{"compound": "BiInMg₁₄", "space_group": "#187", "system": "V(Mg) (q = 0) (next to 2 In and 10 Mg), 48-atom supercell", "method": "HSE", "remark": "doubtful", "DOS within ~0.4 eV of E_F [states/eV per atom]": 0.340}
{"compound": "Ga3Al2P2Sb3", "space_group": "R3m", "system": "(11-20) surface, 4.1 Å film", "method": "HSE", "calculated minimum direct band gap [eV]": 2.310}
{"compound": "AgCu₂Pt₉", "space_group": "#123", "system": "V(Pt) (q = 0) (site 4 of 4), 48-atom supercell", "method": "r²SCAN", "mean outward displacement of first-shell atoms from the defect site [Å]": -0.045, "greatest distance moved by any host atom [Å]": 0.128}
{"compound": "Bi₃CuO₆", "space_group": "#10", "system": "(110) surface plane, film thickness 9.5 Å", "method": "HSEsol", "valence band maximum below the vacuum level [eV]": 6.07}
{"compound": "F₂NiS₆", "space_group": "#12", "method": "B3LYP", "calculated widest gap in the density of states around E_F [eV]": 2.914, "calculated energy gap between occupied and unoccupied states [eV]": 2.914}
{"compound": "Au₃Se₄Ta", "space_group": "#215", "system": "Cd(Au), 1/12 substitution", "method": "LAK", "calculated widest gap in the density of states around E_F [eV]": 0.517, "calculated energy gap between occupied and unoccupied states [eV]": 0.000}
{"compound": "Tl2HgSiTe4", "space_group": "I-42m", "system": "(001) surface, 17.5 Å film", "method": "HISS", "work function φ [eV]": 5.46}
{"compound": "Ag₃Sc₃Se₄Te₂", "space_group": "#12", "method": "r²SCAN", "crystallographic density D_x [g/cc]": 6.083, "nearest-neighbor distance averaged over all atoms [Å]": 2.754, "length of lattice vector a [Å]": 6.930, "cell parameter along the b axis [Å]": 12.01, "cell parameter along the c axis [Å]": 6.755, "lattice angle β of the conventional cell [deg]": 90.15}